formula & theory & first-electron trap depth [eV] & relaxation energy E$_{rel}$ of the first electron [eV] & optical ionisation energy of the first captured electron [eV] & E$_{binding}$ [eV] \\
\hline
Sn-doped HfO$_2$ (isolated dopant, Δμ(O) = −2 eV) & VASP (PBEsol, Makov-Payne) & 0.444 & 0.961 & 1.40 & 0.000 \\